Task: estimate the r2SCAN + SOC result for S1 Se1 Zr1 (space group P3m1) (remark: The undoped crystal's own electrons and holes change the coefficient by 10 μV/K or more up to 10¹⁹ per cm³ at 900 K, and the second set's often at heavier doping and lower temperature too. Those values hang on the gap, and on giving electrons and holes the same relaxation time. r2SCAN usually makes a gap too narrow. HSE06 gives these bands a gap of 1.19 eV).
Answer: undoped carriers of each sign (600 K) 4.9e+16 per cm³ and undoped carriers of each sign (900 K) 1.5e+18 per cm³

Q: What does HSE06 + SOC give for C₂H₆Ag₂N₁₂ (space group C2/c) (remark: The electrons are so heavy that they may hop rather than move in bands, which the calculation assumes)?
A: The undoped carriers of each sign (900 K) is 1.7e+16 per cm³.

Task: estimate the r2SCAN + SOC result for Au1 Ge1 Nd1 (space group P6₃mc) (remark: The undoped crystal's own electrons and holes change the coefficient by 10 μV/K or more up to 10²⁰ per cm³ at 300 K, up to 10²¹ at 600 K and up to 10²¹ at 900 K, and the second set's often at heavier doping and lower temperature too. Those values, of which some even have their sign reversed, hang on the overlap, and on giving electrons and holes the same relaxation time. r2SCAN can close a real gap).
Answer: undoped carriers of each sign (300 K) 7.1e+20 per cm³, undoped carriers of each sign (600 K) 7.6e+20 per cm³ and undoped carriers of each sign (900 K) 8.6e+20 per cm³

Task: estimate the HSE06 + SOC result for rock salt LaP.
Answer: undoped carriers of each sign (300 K) 1.9e+18 per cm³, undoped carriers of each sign (600 K) 1.2e+19 per cm³ and undoped carriers of each sign (900 K) 3.2e+19 per cm³

Q: What does HSE06 + SOC give for N3 Sc2 Y1 (space group P3̄m1)?
A: The undoped carriers of each sign (600 K) is 6.9e+15 per cm³ and the undoped carriers of each sign (900 K) is 2.7e+17 per cm³.

Task: estimate the HSE06 + SOC result for CoAsS (space group Pmn21).
Answer: undoped carriers of each sign (600 K) 2.7e+16 per cm³ and undoped carriers of each sign (900 K) 7.8e+17 per cm³

Q: What does HSE06 + SOC give for Cd1 Ga4 S1 Sb4 (space group R3m)?
A: The undoped carriers of each sign (300 K) is 3e+13 per cm³, the undoped carriers of each sign (600 K) is 2.2e+16 per cm³ and the undoped carriers of each sign (900 K) is 3e+17 per cm³.

Q: What does r2SCAN + SOC give for Te (space group R3̄) (remark: The undoped crystal's own electrons and holes change the coefficient by 10 μV/K or more up to 10¹⁸ per cm³ at 600 K and up to 10²⁰ at 900 K, and the second set's often at heavier doping and lower temperature too. Those values hang on the gap, and on giving electrons and holes the same relaxation time. r2SCAN usually makes a gap too narrow. HSE06 gives these bands a gap of 0.77 eV)?
A: The undoped carriers of each sign (300 K) is 6.6e+14 per cm³, the undoped carriers of each sign (600 K) is 7.1e+17 per cm³ and the undoped carriers of each sign (900 K) is 1.1e+19 per cm³.

Task: estimate the r2SCAN + SOC result for chalcopyrite CuGaTe2 (space group I-42d) (remark: The undoped crystal's own electrons and holes change the coefficient by 10 μV/K or more up to 10¹⁹ per cm³ at 900 K, and the second set's often at heavier doping and lower temperature too. Those values hang on the gap, and on giving electrons and holes the same relaxation time. r2SCAN usually makes a gap too narrow. HSE06 gives these bands a gap of 1.18 eV).
Answer: undoped carriers of each sign (600 K) 3.7e+16 per cm³ and undoped carriers of each sign (900 K) 8.2e+17 per cm³

Q: What does HSE06 + SOC give for As1 Ca3 P1 (space group P2₁/c)?
A: The undoped carriers of each sign (900 K) is 1.4e+16 per cm³.

Task: estimate the r2SCAN + SOC result for alpha-Na₂S₂ (remark: The undoped crystal's own electrons and holes change the coefficient by 10 μV/K or more up to 10¹⁸ per cm³ at 900 K, and the second set's often at heavier doping and lower temperature too. Those values hang on the gap, and on giving electrons and holes the same relaxation time. r2SCAN usually makes a gap too narrow. HSE06 gives these bands a gap of 1.89 eV).
Answer: undoped carriers of each sign (600 K) 1.7e+15 per cm³ and undoped carriers of each sign (900 K) 1.7e+17 per cm³

Task: estimate the r2SCAN + SOC result for Cu1 K1 O1 (space group I4/mmm) (remark: The undoped crystal's own electrons and holes change the coefficient by 10 μV/K or more up to 10¹⁸ per cm³ at 900 K, and the second set's often at heavier doping and lower temperature too. Those values hang on the gap, and on giving electrons and holes the same relaxation time. r2SCAN usually makes a gap too narrow; The holes are so heavy that they may hop rather than move in bands, which the calculation assumes).
Answer: undoped carriers of each sign (900 K) 2.4e+16 per cm³